DFT results

Calculations on CO₂* → CO* + O* on Ir(211) with 5.5 × 10¹⁴ O atoms/cm² present beforehand (surface cell area 1.09 nm²) with harmonic transition-state theory on optB88-vdW//rev-vdW-DF2 (remark: the same calculation in rev-vdW-DF2 missed its lab check on clean surfaces' barriers) yield a log10 of the forward rate coefficient in s⁻¹ at 200 °C of 1.5, a log10 of the forward rate coefficient in s⁻¹ at 300 °C of 3.0, a log10 of the forward rate coefficient in s⁻¹ at 400 °C of 4.1, a log10(k_rev/s⁻¹) at 300 °C, per site at unit coverages of 5.1 and a log10 of the reactive sticking coefficient at 300 °C, neglecting site blocking by the layer of -8.1.
Calculations on the reaction CoCp(CO)2* → CoCp(CO)* + CO* on Co/Si-terminated CoSi(100) precovered with 6.4 Cl per nm² (surface cell area 1.56 nm²) with harmonic transition-state theory on r2SCAN+rVV10//rev-vdW-DF2 (remark: the same calculation in rev-vdW-DF2 missed its lab check on clean surfaces' barriers; the surface itself rearranges; the energy of spin polarization is rev-vdW-DF2's; the layer rearranges into a higher form than its reference, and a lower one may exist; the barrier may be too high, as the path starts above the reactants' lowest state; the slab's lower magnetic state isn't used; may be too fast, as any rise to the separated fragments isn't counted) yield a log10 of the forward rate coefficient in s⁻¹ at 200 °C of 3.2, a log10 of the forward rate coefficient in s⁻¹ at 300 °C of 4.9 and a log10 of the forward rate coefficient in s⁻¹ at 400 °C of 6.1.
Calculations on the reaction Ru(acac)2(CO)2* → Ru(acac)2(CO)* + CO* on Ru/Si-terminated CsCl-type RuSi(110) (acac: acetylacetonate) with harmonic transition-state theory on rev-vdW-DF2 (remark: this method missed its lab check on barriers) yield a log10 of the forward rate coefficient in s⁻¹ at 400 °C of 10.6.
With harmonic transition-state theory on r2SCAN+rVV10//rev-vdW-DF2, we obtain for the surface reaction Al(CH₃)I* → AlI* + CH₃* on η2 CuAl(001) (Al/Cu termination, b < c < a setting) (remark: the same calculation in rev-vdW-DF2 missed its lab check on barriers) a log10 of the forward rate coefficient in s⁻¹ at 200 °C of 3.7, a log10 of the forward rate coefficient in s⁻¹ at 300 °C of 5.2, a log10 of the forward rate coefficient in s⁻¹ at 400 °C of 6.2 and a log10(k_rev/s⁻¹) at 300 °C, per site at unit coverages of 5.6.
Calculations on the reaction Rh(MeCp)(chd)* → Rh(MeCp)* + chd* on Rh(211) precovered with 7.9 O per nm² (1.78 nm² cell, chd: 1,3-cyclohexadiene) with harmonic transition-state theory on RPBE//rev-vdW-DF2 (remark: the layer rearranges into a higher form than its reference, and a lower one may exist; an adsorbate's ring lies on the surface, and has nearly left its metal; the barrier may be too high, as the path starts above the reactants' lowest state; the surface itself rearranges; may be too fast, as any rise to the separated fragments isn't counted; the reactant is unbound in this method, so this means little) yield a log10 of the forward rate coefficient in s⁻¹ at 200 °C of -1.5, a log10 of the forward rate coefficient in s⁻¹ at 300 °C of 0.9 and a log10 of the forward rate coefficient in s⁻¹ at 400 °C of 2.6.
With harmonic transition-state theory on r2SCAN+rVV10//rev-vdW-DF2, we obtain for the surface reaction CH₃NCHCCH₂* → CH₂CCHNCH₂* + H* over θ-CuAl₂(101) (Al/Cu termination) (remark: the same calculation in rev-vdW-DF2 missed its lab check on barriers) a log10 of the forward rate coefficient in s⁻¹ at 200 °C of -0.7, a log10 of the forward rate coefficient in s⁻¹ at 300 °C of 1.6, a log10 of the forward rate coefficient in s⁻¹ at 400 °C of 3.2 and a log10(k_rev/s⁻¹) at 300 °C, per site at unit coverages of 7.7.
With harmonic transition-state theory on RPBE//rev-vdW-DF2, we obtain for the reaction Ti(CH3)2Cp2* → Ti(CH3)Cp2* + CH3* on Si-terminated C54-TiSi2(111) precovered with 13.2 H per nm² (surface cell area 1.82 nm²) (remark: the surface itself rearranges; the layer rearranges into a lower form than its reference; the layer has a lower arrangement that the search missed; counts from the reactant's rearranged layer; the top may be too high, as its layer is in a higher form than the reactant's; the search may have missed a lower arrangement of the layer; may include a further rebuilding of the surface; only an estimate, as no saddle converged; may be too fast, as any rise to the separated fragments isn't counted; the reactant is unbound in this method, so this means little) a log10 of the forward rate coefficient in s⁻¹ at 200 °C of 3.5, a log10 of the forward rate coefficient in s⁻¹ at 300 °C of 5.0 and a log10 of the forward rate coefficient in s⁻¹ at 400 °C of 6.0.
Calculations on the dissociation step *Ru(CH₃)(CO)₂ → *Ru(CH₃)(CO) + *CO on the (0001) facet of Ru with harmonic transition-state theory on RPBE//rev-vdW-DF2 (remark: a ligand is bound by another atom than usual) yield a log10 of the forward rate coefficient in s⁻¹ at 200 °C of 11.8, a log10 of the forward rate coefficient in s⁻¹ at 300 °C of 12.0 and a log10 of the forward rate coefficient in s⁻¹ at 400 °C of 12.2.
Calculations on Ti(CH₃)Cl* → TiCl* + CH₃* on Si/Ti-terminated Ti₅Si₃(0001) with harmonic transition-state theory on optB88-vdW//rev-vdW-DF2 (remark: the same calculation in rev-vdW-DF2 missed its lab check on barriers; the program warned about an electronic state) yield a log10 of the forward rate coefficient in s⁻¹ at 200 °C of 6.5, a log10 of the forward rate coefficient in s⁻¹ at 300 °C of 7.5, a log10 of the forward rate coefficient in s⁻¹ at 400 °C of 8.3 and a log10(k_rev/s⁻¹) at 300 °C, per site at unit coverages of 3.6.
Calculations on the reaction MoO2(acac)2* + H* → MoO2(acac)* + Hacac* on Mo(111) (Hacac: acetylacetone (enol), acac: acetylacetonate) with harmonic transition-state theory on RPBE//rev-vdW-DF2 (remark: probably too high; only an estimate, as no saddle converged) yield a log10 of the forward rate constant in s⁻¹ at 200 °C, per site at unit coverages of 2.9, a log10 of the forward rate constant in s⁻¹ at 300 °C, per site at unit coverages of 5.1, a log10 of the forward rate constant in s⁻¹ at 400 °C, per site at unit coverages of 6.6 and a log10(k_rev/s⁻¹) at 300 °C, per site at unit coverages of 7.5.
Calculations on the elementary step *CH₃N → *CH₃ + *N on tetragonal-phase MoSi₂(110) with mixed Mo/Si termination with harmonic transition-state theory on optB88-vdW//rev-vdW-DF2 (remark: the same calculation in rev-vdW-DF2 missed its lab check on barriers) yield a log10 of the forward rate coefficient in s⁻¹ at 200 °C of -2.8, a log10 of the forward rate coefficient in s⁻¹ at 300 °C of -0.1, a log10 of the forward rate coefficient in s⁻¹ at 400 °C of 1.8 and a log10(k_rev/s⁻¹) at 300 °C, per site at unit coverages of -0.4.
Calculations on the Br-loss step SiBrCl* → SiCl* + Br* on the ScSi(010) slab (Sc/Si-terminated, bulk cell edges c < a < b) with harmonic transition-state theory on rev-vdW-DF2 (remark: this method missed its lab check on barriers; the saddle is mainly another motion than the bond's breaking) yield a log10 of the forward rate coefficient in s⁻¹ at 200 °C of 12.1, a log10 of the forward rate coefficient in s⁻¹ at 300 °C of 12.1 and a log10 of the forward rate coefficient in s⁻¹ at 400 °C of 12.2.
Calculations on the reaction Al(EtCp)(CH3)* → Al(EtCp)* + CH3* on Al-terminated NiAl(100) with harmonic transition-state theory on optB88-vdW//rev-vdW-DF2 (remark: the same calculation in rev-vdW-DF2 missed its lab check on barriers; an adsorbate's ring lies on the surface, and has nearly left its metal) yield a log10 of the forward rate coefficient in s⁻¹ at 200 °C of 4.6, a log10 of the forward rate coefficient in s⁻¹ at 300 °C of 6.0, a log10 of the forward rate coefficient in s⁻¹ at 400 °C of 7.0 and a log10(k_rev/s⁻¹) at 300 °C, per site at unit coverages of 3.1.
With harmonic transition-state theory on r2SCAN+rVV10//rev-vdW-DF2, we obtain for the reaction Zr(CH3C(CH2)CH3)CpCl2* → ZrCpCl2* + CH3C(CH2)CH3* on Al-terminated D023-ZrAl3(110) (remark: the same calculation in rev-vdW-DF2 missed its lab check on barriers; a bond is so stretched that an adsorbate may be little more than its pieces) a log10 of the forward rate coefficient in s⁻¹ at 200 °C of 9.0, a log10 of the forward rate coefficient in s⁻¹ at 300 °C of 9.7 and a log10 of the forward rate coefficient in s⁻¹ at 400 °C of 10.2.
With harmonic transition-state theory on optB88-vdW//rev-vdW-DF2, we obtain for the reaction Hf(NH2)F3* → Hf(NH2)F2* + F* on Hf/N-terminated HfN(100) (remark: the same calculation in rev-vdW-DF2 missed its lab check on barriers) a log10 of the forward rate coefficient in s⁻¹ at 200 °C of 0.3, a log10 of the forward rate coefficient in s⁻¹ at 300 °C of 2.6, a log10 of the forward rate coefficient in s⁻¹ at 400 °C of 4.2 and a log10(k_rev/s⁻¹) at 300 °C, per site at unit coverages of 5.8.
With harmonic transition-state theory on r2SCAN+rVV10//rev-vdW-DF2, we obtain for the reaction Al(CH3CH(CH2)CH3)Cl2* → Al(CH3CH(CH2)CH3)Cl* + Cl* on Al/Ru-terminated RuAl(110) (remark: the same calculation in rev-vdW-DF2 missed its lab check on barriers; the slab's lower magnetic state isn't used) a log10 of the forward rate coefficient in s⁻¹ at 200 °C of 10.2, a log10 of the forward rate coefficient in s⁻¹ at 300 °C of 10.6, a log10 of the forward rate coefficient in s⁻¹ at 400 °C of 10.9, a log10(k_rev/s⁻¹) at 300 °C, per site at unit coverages of 11.3 and a log10 of the reactive sticking probability at 300 °C of 0.0.